First-principles data

formula  space group  case  method  remark  result
Ca<sub>2</sub>InBi<sub>5</sub>  #139  v<sub>Bi</sub><sup>0</sup> (next to 8 Bi and 4 Ca), 32-atom host supercell  TM  -  N(E) within ~0.4 eV of E<sub>F</sub> 0.508 states/eV per atom
plumbic oxide  #62  -  HSE06  doubtful: the average over energy may be far from the value at the Fermi level itself, and can even change the other way  N(E) within ~0.4 eV of E<sub>F</sub> 0.179 states/eV per atom
WMoRh2  Pmm2  -  r2SCAN  -  N(E) within ~0.4 eV of E<sub>F</sub> 0.754 states/eV per atom
Mg4Ag3Ge  R-3m  neutral Mg vacancy (14-fold site), 32-atom cell  HSE06  -  N(E) within ~0.4 eV of E<sub>F</sub> 0.245 states/eV per atom
Sc<sub>7</sub>TiMo<sub>2</sub>Al<sub>6</sub>  #5  -  r2SCAN  doubtful: the average over energy may be far from the value at the Fermi level itself, and can even change the other way  N(E) within ~0.4 eV of E<sub>F</sub> 0.446 states/eV per atom
La<sub>3</sub>Pt<sub>4</sub>Ge<sub>4</sub>  #71  Pt<sub>i</sub><sup>0</sup>, 33-atom host supercell  r2SCAN  -  N(E) within ~0.4 eV of E<sub>F</sub> 0.534 states/eV per atom
Ca6Mg2N  Fm-3m  neutral Ca interstitial, 36-atom cell  LDA  -  N(E) within ~0.4 eV of E<sub>F</sub> 0.807 states/eV per atom
MnGa6  Cmcm  Li substituting for Ga (site 2 of 3), 1 in 24  HSE06  doubtful: the run may have ended in a false, metastable or unconverged electronic or spin state  N(E) within ~0.4 eV of E<sub>F</sub> 0.338 states/eV per atom; degree of spin polarisation around E<sub>F</sub> -9.80 %; total spin moment per cell 12.69 Bohr magnetons; largest atomic spin magnetic moment 3.707 Bohr magnetons
CaCuZnAl  R3m  neutral Ca-on-Al antisite, 32-atom cell  LDA  -  N(E) within ~0.4 eV of E<sub>F</sub> 0.438 states/eV per atom
GeSi<sub>2</sub>C<sub>2</sub>Sn  #186  As<sub>Sn</sub>, 1 out of 8  HSE06  -  N(E) within ~0.4 eV of E<sub>F</sub> 0.123 states/eV per atom
tantalum monoboride  #225  -  PBEsol  -  N(E) within ~0.4 eV of E<sub>F</sub> 0.201 states/eV per atom
NbPd<sub>3</sub>Zn<sub>2</sub>  #123  Ta<sub>Nb</sub>, 1 out of 4  r2SCAN  -  N(E) within ~0.4 eV of E<sub>F</sub> 0.395 states/eV per atom
Ir2AuZn4  Cmmm  Al substituting for Zn (11-fold site), 1 in 16  HSE12  -  N(E) within ~0.4 eV of E<sub>F</sub> 0.186 states/eV per atom
TaPd<sub>9</sub>Zn<sub>2</sub>  #123  v<sub>Pd</sub><sup>0</sup> (site 1 of 4), 48-atom host supercell  HSEsol  -  N(E) within ~0.4 eV of E<sub>F</sub> 0.482 states/eV per atom
InAl<sub>3</sub>B<sub>4</sub>As<sub>8</sub>  #8  -  r2SCAN  -  N(E) within ~0.4 eV of E<sub>F</sub> 0.057 states/eV per atom
θ-TaN  P-6m2  -  PBEsol  -  N(E) within ~0.4 eV of E<sub>F</sub> 0.068 states/eV per atom